DFT results

Calculations on K₂YBiTe₄ (P2/m) with mBJ (remark: doubtful) yield a hole mass (harmonic mean over directions) of 0.728 m_e. Calculations on Sr₂CuZn (R3m) with DFT-r2SCAN yield a density of 3.846 g/cm³, a mean distance to the nearest neighbour of 2.888 Å, a lattice constant a of 4.377 Å, a lattice constant c of 23.74 Å and a mean distance from the Zn site to its 3 nearest neighbours of 2.527 Å.